Simulation summary

Calculations on Ca4TeSF4 [#65] (+2.4% uniaxial strain along [010]) with MACE-MPA-0 (machine-learned potential) yield a strain energy of 3.492 meV atom⁻¹ and a uniaxial stress (tension positive) of 2.516 GPa. Calculations on Mg6Si2NF [#225] (+1.6% biaxial strain in the (111) plane) with r²SCAN yield a strain energy of 3.752 meV atom⁻¹ and an average in-plane stress (tensile positive) of 2.374 GPa. With EAM (force field), we obtain for Ta5Ag3 [#12] (+1.6% biaxial strain in the (010) plane) a strain energy of 6.397 meV atom⁻¹ and an average in-plane stress (tensile positive) of 3.412 GPa. Calculations on Ni2CuSn [#225] (-0.75% uniaxial strain along [001]) with SevenNet-l3i5 (machine-learned potential) yield a strain energy of -0.046 meV atom⁻¹ and a uniaxial stress (tension positive) of 0.140 GPa.